CaBi2Te4 (space group R-3m), temperature: 600, bands: hse06, doping: 21 by Boltzmann transport at a constant relaxation time (r²SCAN's bands fitted to HSE06's, with spin-orbit coupling) => power factor S²σ at optimal electron doping at 600 K for a relaxation time of 10 fs 5.7 μW/(cm K²), peak thermoelectric power factor (PF) for electrons along the most favorable axis at 600 K with a constant relaxation time of 10 fs 7.8 μW/(cm K²), peak σS² along the most favorable axis relative to σS² along the least favorable axis at equal n-type doping (600 K) 4.9, Seebeck coefficient at 600 K and a hole concentration of 10²¹ cm⁻³ in the constant relaxation time approximation 28 uV/K, hole conductivity effective mass at p = 10²¹ cm⁻³ and 600 K 1.22 m₀, complexity factor Nv*K* for p-type doping of 10²¹ carriers/cm³ at 600 K 0.2